Simulation summary

Within r2SCAN meta-GGA, RbBe2(BO3)F2 (space group R-3c) is found to have a single-crystal elastic constant C11 of 225 GPa, a single-crystal elastic constant C12 of 62.4 GPa, a single-crystal elastic constant C13 of 22.5 GPa, a single-crystal elastic constant C33 of 35.1 GPa, a single-crystal elastic constant C44 of 21.8 GPa and a single-crystal elastic constant C14 of -9.3 GPa. K2CeSc2Se6 (space group C2/m, No. 12) was studied in r2SCAN+rVV10, where its single-crystal elastic constant C11 equals 75.9 GPa, its single-crystal elastic constant C12 equals 24.4 GPa, its single-crystal elastic constant C13 equals 17.0 GPa, its single-crystal elastic constant C22 equals 77.1 GPa, its single-crystal elastic constant C23 equals 18.5 GPa and its single-crystal elastic constant C33 equals 48.6 GPa. Ba2CeTaO6 (space group C2/m, No. 12) was studied in r2SCAN+U, where its single-crystal elastic constant C11 equals 222 GPa, its single-crystal elastic constant C12 equals 75.0 GPa, its single-crystal elastic constant C13 equals 101 GPa, its single-crystal elastic constant C22 equals 210 GPa, its single-crystal elastic constant C23 equals 109 GPa and its single-crystal elastic constant C33 equals 214 GPa. CH5NaO6P2 (space group P2_1/c, No. 14) was studied in r2SCAN+rVV10, where its single-crystal elastic constant C46 equals -0.2 GPa. Within r2SCAN meta-GGA, La2RhGa2 (space group C2/m, No. 12) is found to have a single-crystal elastic constant C44 of 27.3 GPa, a single-crystal elastic constant C55 of 35.0 GPa, a single-crystal elastic constant C66 of 13.6 GPa, a single-crystal elastic constant C15 of -2.3 GPa, a single-crystal elastic constant C25 of -3.7 GPa and a single-crystal elastic constant C35 of -10.5 GPa. Zr3Bi2Te (space group Cmcm) was studied in r2SCAN meta-GGA, where its single-crystal elastic constant C44 equals 43.7 GPa, its single-crystal elastic constant C55 equals 68.9 GPa and its single-crystal elastic constant C66 equals 70.7 GPa. Within r2SCAN meta-GGA, AgBi6O4(AsO4)4 (space group P-1, No. 2) is found to have a single-crystal elastic constant C11 of 112 GPa, a single-crystal elastic constant C12 of 27.3 GPa, a single-crystal elastic constant C13 of 40.7 GPa, a single-crystal elastic constant C22 of 127 GPa, a single-crystal elastic constant C23 of 48.9 GPa and a single-crystal elastic constant C33 of 78.7 GPa. Y2Ir2Zn (space group C2/c, No. 15) was studied in r2SCAN meta-GGA, where its single-crystal elastic constant C11 equals 177 GPa, its single-crystal elastic constant C12 equals 79.3 GPa, its single-crystal elastic constant C13 equals 95.7 GPa, its single-crystal elastic constant C22 equals 176 GPa, its single-crystal elastic constant C23 equals 84.7 GPa and its single-crystal elastic constant C33 equals 162 GPa. Within r2SCAN meta-GGA, HfCrSi (space group Pnma, No. 62) is found to have a single-crystal elastic constant C11 of 278 GPa, a single-crystal elastic constant C12 of 103 GPa, a single-crystal elastic constant C13 of 51.8 GPa, a single-crystal elastic constant C22 of 174 GPa, a single-crystal elastic constant C23 of 86.9 GPa and a single-crystal elastic constant C33 of 284 GPa. Within r2SCAN meta-GGA, Fe5B2P (space group I4/mcm) is found to have a single-crystal elastic constant C11 of 361 GPa, a single-crystal elastic constant C12 of 129 GPa, a single-crystal elastic constant C13 of 138 GPa, a single-crystal elastic constant C33 of 316 GPa, a single-crystal elastic constant C44 of 137 GPa and a single-crystal elastic constant C66 of 138 GPa. NbPd2Te3 (space group P2_1/m, No. 11) was studied in r2SCAN+rVV10, where its single-crystal elastic constant C11 equals 43.2 GPa, its single-crystal elastic constant C12 equals 29.0 GPa, its single-crystal elastic constant C13 equals 28.5 GPa, its single-crystal elastic constant C22 equals 70.3 GPa, its single-crystal elastic constant C23 equals 34.3 GPa and its single-crystal elastic constant C33 equals 86.0 GPa. Within r2SCAN+rVV10, Sn3Sb8 (space group R-3m, No. 166) is found to have a single-crystal elastic constant C11 of 90.9 GPa, a single-crystal elastic constant C12 of 18.5 GPa, a single-crystal elastic constant C13 of 28.9 GPa, a single-crystal elastic constant C33 of 50.6 GPa, a single-crystal elastic constant C44 of 38.4 GPa and a single-crystal elastic constant C14 of -20.8 GPa. LaSc3(BO3)4 (space group C2/c) was studied in r2SCAN meta-GGA, where its single-crystal elastic constant C44 equals 32.4 GPa, its single-crystal elastic constant C55 equals 61.1 GPa, its single-crystal elastic constant C66 equals 92.1 GPa, its single-crystal elastic constant C15 equals 6.7 GPa, its single-crystal elastic constant C25 equals 21.2 GPa and its single-crystal elastic constant C35 equals 32.7 GPa. Within r2SCAN meta-GGA, LaFeNi3Cu (space group P-6m2) is found to have a single-crystal elastic constant C11 of 193 GPa, a single-crystal elastic constant C12 of 82.4 GPa, a single-crystal elastic constant C13 of 93.9 GPa, a single-crystal elastic constant C33 of 262 GPa and a single-crystal elastic constant C44 of 55.4 GPa. Within r2SCAN meta-GGA, zinc orthotitanate (space group Fd-3m, No. 227) is found to have a single-crystal elastic constant C11 of 245 GPa, a single-crystal elastic constant C12 of 155 GPa and a single-crystal elastic constant C44 of 80.9 GPa. Fe3O2(BO3) (space group P2/m, No. 10) was studied in r2SCAN+U, where its single-crystal elastic constant C46 equals 2.8 GPa. MgNi3P2 (space group C2/m, No. 12) was studied in r2SCAN meta-GGA, where its single-crystal elastic constant C44 equals 64.8 GPa, its single-crystal elastic constant C55 equals 80.6 GPa, its single-crystal elastic constant C66 equals 59.4 GPa, its single-crystal elastic constant C15 equals 5.0 GPa, its single-crystal elastic constant C25 equals -0.7 GPa and its single-crystal elastic constant C35 equals -2.3 GPa. Within r2SCAN meta-GGA, Sc4Pd2CuAu (space group R-3m) is found to have a single-crystal elastic constant C11 of 162 GPa, a single-crystal elastic constant C12 of 91.6 GPa, a single-crystal elastic constant C13 of 85.7 GPa, a single-crystal elastic constant C33 of 162 GPa, a single-crystal elastic constant C44 of 33.8 GPa and a single-crystal elastic constant C14 of -6.0 GPa. Within r2SCAN meta-GGA, Y2AgAu3 (space group P4mm, No. 99) is found to have a single-crystal elastic constant C11 of 125 GPa, a single-crystal elastic constant C12 of 82.0 GPa, a single-crystal elastic constant C13 of 74.5 GPa, a single-crystal elastic constant C33 of 193 GPa, a single-crystal elastic constant C44 of 27.8 GPa and a single-crystal elastic constant C66 of 70.7 GPa. Dy4B6O15 (space group C2/c) was studied in r2SCAN meta-GGA, where its single-crystal elastic constant C11 equals 317 GPa, its single-crystal elastic constant C12 equals 103 GPa, its single-crystal elastic constant C13 equals 124 GPa, its single-crystal elastic constant C22 equals 321 GPa, its single-crystal elastic constant C23 equals 113 GPa and its single-crystal elastic constant C33 equals 245 GPa. Rb3CdB5O10 (space group P2_1/c, No. 14) was studied in r2SCAN meta-GGA, where its single-crystal elastic constant C11 equals 44.6 GPa, its single-crystal elastic constant C12 equals 23.3 GPa, its single-crystal elastic constant C13 equals 29.0 GPa, its single-crystal elastic constant C22 equals 36.7 GPa, its single-crystal elastic constant C23 equals 25.2 GPa and its single-crystal elastic constant C33 equals 53.1 GPa. Within r2SCAN meta-GGA, SrCu2Si2 (space group I4/mmm, No. 139) is found to have a single-crystal elastic constant C11 of 181 GPa, a single-crystal elastic constant C12 of 32.9 GPa, a single-crystal elastic constant C13 of 59.0 GPa, a single-crystal elastic constant C33 of 166 GPa, a single-crystal elastic constant C44 of 69.3 GPa and a single-crystal elastic constant C66 of 49.6 GPa. YPdF6 (space group P-1, No. 2) was studied in r2SCAN meta-GGA, where its single-crystal elastic constant C44 equals 39.6 GPa, its single-crystal elastic constant C55 equals 27.3 GPa, its single-crystal elastic constant C66 equals 22.8 GPa, its single-crystal elastic constant C14 equals 15.0 GPa, its single-crystal elastic constant C15 equals 3.2 GPa and its single-crystal elastic constant C16 equals -2.8 GPa. KH4C2PO6 (space group P21) was studied in r2SCAN meta-GGA, where its single-crystal elastic constant C11 equals 24.2 GPa, its single-crystal elastic constant C12 equals 11.1 GPa, its single-crystal elastic constant C13 equals 17.4 GPa, its single-crystal elastic constant C22 equals 49.3 GPa, its single-crystal elastic constant C23 equals 10.7 GPa and its single-crystal elastic constant C33 equals 46.5 GPa. Ir2O2F3 (space group C2/c, No. 15) was studied in r2SCAN meta-GGA, where its single-crystal elastic constant C46 equals -18.8 GPa. Mg2Sc3VS8 (space group R-3m, No. 166) was studied in r2SCAN meta-GGA, where its single-crystal elastic constant C11 equals 125 GPa, its single-crystal elastic constant C12 equals 60.2 GPa, its single-crystal elastic constant C13 equals 49.2 GPa, its single-crystal elastic constant C33 equals 128 GPa, its single-crystal elastic constant C44 equals 23.8 GPa and its single-crystal elastic constant C14 equals 10.0 GPa. MgAl8 (space group I4/mmm, No. 139) was studied in r2SCAN meta-GGA, where its single-crystal elastic constant C11 equals 143 GPa, its single-crystal elastic constant C12 equals 50.6 GPa, its single-crystal elastic constant C13 equals 56.0 GPa, its single-crystal elastic constant C33 equals 139 GPa, its single-crystal elastic constant C44 equals 47.8 GPa and its single-crystal elastic constant C66 equals 33.6 GPa. Within r2SCAN meta-GGA, Y4FeGa (space group P-1, No. 2) is found to have a single-crystal elastic constant C44 of 28.5 GPa, a single-crystal elastic constant C55 of 22.6 GPa, a single-crystal elastic constant C66 of 15.1 GPa, a single-crystal elastic constant C14 of -5.8 GPa, a single-crystal elastic constant C15 of -13.7 GPa and a single-crystal elastic constant C16 of 1.0 GPa. CaNTe (space group P2_1/c, No. 14) was studied in r2SCAN+rVV10, where its single-crystal elastic constant C44 equals 31.1 GPa, its single-crystal elastic constant C55 equals 11.8 GPa, its single-crystal elastic constant C66 equals 7.5 GPa, its single-crystal elastic constant C15 equals 1.0 GPa, its single-crystal elastic constant C25 equals -5.3 GPa and its single-crystal elastic constant C35 equals -8.7 GPa. Within r2SCAN meta-GGA, MgCd3(SeO3)4 (space group P-1, No. 2) is found to have a single-crystal elastic constant C44 of 23.9 GPa, a single-crystal elastic constant C55 of 25.4 GPa, a single-crystal elastic constant C66 of 29.5 GPa, a single-crystal elastic constant C14 of 1.0 GPa, a single-crystal elastic constant C15 of -1.4 GPa and a single-crystal elastic constant C16 of 2.8 GPa. Within r2SCAN+rVV10, C8H6O5Pb (space group P2_1/c, No. 14) is found to have a single-crystal elastic constant C11 of 76.1 GPa, a single-crystal elastic constant C12 of 27.6 GPa, a single-crystal elastic constant C13 of 37.3 GPa, a single-crystal elastic constant C22 of 34.7 GPa, a single-crystal elastic constant C23 of 21.8 GPa and a single-crystal elastic constant C33 of 47.8 GPa. Within r2SCAN+rVV10, Ti2SeS3 (space group R-3m, No. 166) is found to have a single-crystal elastic constant C11 of 136 GPa, a single-crystal elastic constant C12 of 29.2 GPa, a single-crystal elastic constant C13 of 9.9 GPa, a single-crystal elastic constant C33 of 39.1 GPa, a single-crystal elastic constant C44 of 4.4 GPa and a single-crystal elastic constant C14 of 0.9 GPa.